Simulation summary

formula; symmetry; functional; result
germanium ditelluride; No. 122; HSE06 with spin-orbit coupling where it matters, averaged at 300 K, over all directions; direction-averaged hole mass from HSE06 0.42 m_e
AgMg2InTe4; No. 121; PBEsol; "density 4.89 g/cc; energy above the convex hull of competing phases 19 meV/atom"